Q: What does r2SCAN give for beta-LiAl in Fd-3m, no. 227?
A: The modulus of elasticity in shear is 41 GPa and the Young's modulus is 97 GPa.

Task: estimate the PBE result for hexagonal NdNiGa in P-62m, no. 189 (remark: 4f moments left out).
Answer: total magnetic moment per atom 0.0 μ_B/atom

Q: What does r2SCAN give for orthorhombic MoP2 in Cmc2_1, no. 36?
A: The volume per atom is 15 Å3/atom.

Task: estimate the r2SCAN+rVV10 result for orthorhombic Pb2S3 in Pnma, no. 62.
Answer: ρ_calc 6.96 g/cm³, energy relative to competing phases 189 meV atom⁻¹ and cohesive energy (E_coh) 3.44 eV/atom

Q: What does PBE give for monoclinic PbCl4 in P2_1/m, no. 11?
A: The ΔE_f is -0.7 eV/atom.

Task: estimate the r2SCAN result for hexagonal PrMnCo4 in P6_3/mmc, no. 194 (remark: 4f moments left out).
Answer: largest site-resolved magnetic moment 3.32 μ_B, net magnetization 1.24 T, absolute value of the spin polarization at E_F 46 % and energy by which FM order is favored over the best competing order 149 meV per magnetic atom

Task: estimate the HSE06 result for half-Heusler ZrCoSb.
Answer: theoretical E_g^dir 2.53 eV

Q: What does HSE06 give for EuMg2FeH8 in P-3m1?
A: The theoretical E_g^dir is 2.06 eV.

Task: estimate the PBE result for 2H-AuAlO2.
Answer: total magnetic moment per atom 0.0 μ_B/atom

Q: What does r2SCAN give for tetragonal GaNbO4 in P-42_1m, no. 113?
A: The high-frequency dielectric constant ε_∞ (r2SCAN) is 5.24.

Q: What does r2SCAN+U give for monoclinic MnO2 in C2/m, no. 12 (element: Li)?
A: The average binding energy of interstitial Li is 3.23 eV/atom, the average lithium insertion voltage is 3.23 V, the volumetric swelling on lithium uptake is -0.1 %, the number of Li atoms inserted per formula unit is 0.4 and the energy of the Li-filled structure relative to competing phases is 47 meV atom⁻¹.

Task: estimate the r2SCAN+U result for triclinic Fe4F11 in P1, no. 1.
Answer: ΔE_f -2.5 eV/atom

Task: estimate the r2SCAN+D4 result for orthorhombic C3O3N3Cl3 in Cmcm, no. 63.
Answer: total magnetic moment per atom 0.0 μ_B/atom

Task: estimate the r2SCAN result for tetragonal EuSi(PO4)2 in P-4, no. 81 (remark: the magnetic order is undecided).
Answer: total magnetic moment per atom 0.6 μ_B/atom

Q: What does r2SCAN give for trigonal Gd2NH3 in P-3m1, no. 164?
A: The modulus of elasticity in shear is 76.1 GPa and the Young's modulus is 190 GPa.

Q: What does PBE give for tetragonal Zr4Nb5Ga in P4mm, no. 99?
A: The total magnetic moment per atom is 0.0 μ_B/atom.